First-principles data

| Compound | Symmetry | System | Functional | Result |
|---|---|---|---|---|
| La-Pd-Ag-Ga compound LaPdAgGa₂ | I4̄m2 | - | r²SCAN+SOC | mean atomic volume 20.4 Å³ per atom |
| magnesium cadmium sulfide MgCd₅S₆ | Cm | (010) biaxial strain, ε = -3.6% | DFT-HSE06 | calculated lowest direct bandgap 2.363 eV |